DFT results

At the r²SCAN level, SrGeTa2O8 in C2/m shows an atomic volume of 15.0 Å³/atom. At the r²SCAN level, Sr2OS in R-3m shows an atomic volume of 22.0 Å³/atom. At the PET-OMat-S (machine-learned potential) level, Pt5SiP in P4/mmm shows an atomic volume of 15.3 Å³/atom. At the r²SCAN level, RbBaSb in P63/mmc shows an atomic volume of 41.7 Å³/atom. At the HISS level, CuNa2AsS4 in I-42m shows an atomic volume of 22.9 Å³/atom. According to r²SCAN-L, AlRbC2O6 in R-3 has an atomic volume of 12.1 Å³/atom. At the PBEsol level, Ta3Nb2CN4 in P3m1 shows an atomic volume of 10.8 Å³/atom. According to HSEsol, SnHf2 in Cmmm (ε_biax = +1% in the (100) plane) has an atomic volume of 21.2 Å³/atom.